Computed values

| Crystal | Space group | Method | Remark | Formation energy [eV atom⁻¹] |
|---|---|---|---|---|
| WRh | P4/mmm | r²SCAN | - | -0.15 |
| Zr3HfC | Pm-3m | TM | - | -0.29 |
| ordered Al0.5In0.5Sc | P4/mmm | PET-OMat-S (machine-learned potential) | - | -0.42 |
| KIBr2 | P6_3/mmc | r²SCAN | - | -1.17 |
| ScBa2AsS6 | Fm-3m | PBEsol | - | -1.28 |
| RhAgRb2F6 | Fm-3m | SevenNet-0 (machine-learned potential) | - | -2.00 |
| Co2SiGe2 | P-3m1 | BLYP | - | 0.03 |
| Al2Ga3BN6 | P3m1 | PET-OMat-S (machine-learned potential) | - | -0.76 |
| GaAg2BSSe3 | P1 | PET-OMat-S (machine-learned potential) | - | -0.29 |
| MoTa5Ti2 | I4/mmm | PET-OMAD-S (machine-learned potential) | - | -0.01 |
| ordered BaS0.25Se0.75 | R-3m | SevenNet-l3i5 (machine-learned potential) | - | -2.07 |
| BiLuSr2O6 | C2/m | PBEsol | - | -2.50 |
| NiVSi | Imma | r²SCAN | - | -0.56 |
| Al2Ga3N2Sb3 | I-4m2 | r²SCAN | - | -0.05 |
| VHfCa2N4 | P2/m | PBEsol | - | -1.36 |
| SnAlZr6 | P4/mmm | HSE06 | doubtful: it includes the strain energy of another functional's geometry | -0.34 |
| Al2InBSb4 | Amm2 | r²SCAN | - | 0.06 |
| Fe3Rh2 | I4/mmm | WC | doubtful: it includes the strain energy of another functional's geometry | -0.02 |
| ordered ScSb0.5As0.5 | R-3m | PBEsol | - | -1.18 |
| Ti2CoAl | F-43m | WC | - | -0.28 |
| Zr2HfSe3S3 | P1 | SCAN+rVV10 | - | -1.67 |
| Hf3TeSe | Cmcm | r2SCAN+rVV10 | doubtful: it includes the strain energy of another functional's geometry | -0.88 |
| Ga2SrS2Se2 | Cccm | optB86b-vdW | doubtful: it includes the strain energy of another functional's geometry | -1.18 |
| Ga4PN3 | R3m | r²SCAN | - | -0.40 |